Computed values

Task: estimate the r2SCAN result for Y2PtTe (R-3m).
Answer: volume 27.1 Å³/atom

Task: estimate the PET-OMat-S (machine-learned potential) result for Sc3RhNi2 (P4/mmm).
Answer: volume 16.2 Å³/atom

Task: estimate the HSE06 result for Ga6AsP4Sb (P1).
Answer: volume 22.2 Å³/atom

Q: What does PBEsol give for Ir3S8 (R-3)?
A: The volume is 16.2 Å³/atom.

Task: estimate the PBEsol result for IrPdNi2Si2 (P4mm).
Answer: volume 12.2 Å³/atom

Task: estimate the MACE-MPA-0 (machine-learned potential) result for Sc3ZrO (Cm).
Answer: volume 19.2 Å³/atom

Q: What does MACE-MPA-0 (machine-learned potential) give for Zr3W3N4 (C2)?
A: The volume is 12.9 Å³/atom.

Q: What does PET-OMat-S (machine-learned potential) give for Ta5Rh4Pd (P4/mmm)?
A: The volume is 16.0 Å³/atom.

Task: estimate the PBEsol result for PdAu4In (C2/m).
Answer: volume 17.1 Å³/atom

Q: What does PBEsol give for Pd3As2 (Ibam)?
A: The volume is 16.3 Å³/atom.

Q: What does TM give for ordered Ba2C2Br0.5Cl0.5 (C2)?
A: The volume is 26.6 Å³/atom.

Task: estimate the r2SCAN result for In2Al3Ga3P6Sb2 (Cm).
Answer: volume 23.8 Å³/atom

Q: What does PBEsol give for Y6Ga2O (Fm-3m)?
A: The volume is 22.9 Å³/atom.

Q: What does PBEsol give for RhNiGe4 (C2/m)?
A: The volume is 16.0 Å³/atom.

Q: What does HSE06 give for Ag2GaBS4 (I-4)?
A: The volume is 18.9 Å³/atom.

Q: What does r2SCAN give for Li3PrSb2 (P-3m1)?
A: The volume is 22.8 Å³/atom.

Task: estimate the r2SCAN result for V3Al (Cmmm).
Answer: volume 13.7 Å³/atom

Q: What does PET-OMAD-S (machine-learned potential) give for CdZn2Se3 (P3m1)?
A: The volume is 24.2 Å³/atom.

Q: What does PBEsol give for ScZn2 (P63/mmc)?
A: The volume is 16.2 Å³/atom.

Task: estimate the MACE-MPA-0 (machine-learned potential) result for Rh5Si2Ge (Pbam).
Answer: volume 13.8 Å³/atom

Q: What does r2SCAN give for Fe4RhPd4 (I4/mmm)?
A: The volume is 13.8 Å³/atom.

Task: estimate the Stillinger-Weber (force field) result for ordered Hg0.4Zn0.6Se0.6S0.2Te0.2 (Pm).
Answer: volume 25.4 Å³/atom

Task: estimate the PBEsol result for TiNbWAl (F-43m).
Answer: volume 16.1 Å³/atom

Task: estimate the r2SCAN result for ordered CuBSTe0.5Se0.5 (C2).
Answer: volume 16.5 Å³/atom

Task: estimate the MACE-MPA-0 (machine-learned potential) result for CrCo (Pmma).
Answer: volume 10.8 Å³/atom

Task: estimate the PBEsol result for Mg2TiAu3 (P4/mmm).
Answer: volume 17.1 Å³/atom

Q: What does PET-OMat-S (machine-learned potential) give for ScGa2CrO6 (R3)?
A: The volume is 10.6 Å³/atom.

Q: What does PET-MAD-S 1.6 (machine-learned potential) give for Pb3TeSeBr2 (P-1)?
A: The volume is 37.1 Å³/atom.

Q: What does mBEEF give for Hg6SeSTe4 (Cm)?
A: The volume is 32.4 Å³/atom.

Q: What does SevenNet-0 (machine-learned potential) give for BaTl2MoWO8 (R3m)?
A: The volume is 19.6 Å³/atom.

Task: estimate the r2SCAN+rVV10 result for MnFe2Ni (P3m1).
Answer: volume 12.2 Å³/atom

Task: estimate the PBEsol result for LaY4GaSe4 (Cm).
Answer: volume 24.4 Å³/atom